Simulation summary

formula, space group, system, method, remark, energy relative to the Cm order [meV/atom]
ordered NaBa₀.₅Sr₀.₅BO₃, "C2/m, No. 12", "60% unlike-species pairs, C2/m ordering", PBE0-1/3, doubtful: it includes the strain energy of another functional's geometry, -2.192
FeCo₃Pd, "P1, No. 1", P1 site ordering, HSE12, doubtful: it includes the strain energy of another functional's geometry, 7.236
AgCd2AlSe4, P1, P1 order with 54% unlike pairs, DFT-r2SCAN, -, 12.02
Cu₂CdSnSe₃Te, "Amm2, No. 38", -, DFT-r2SCAN, -, 6.248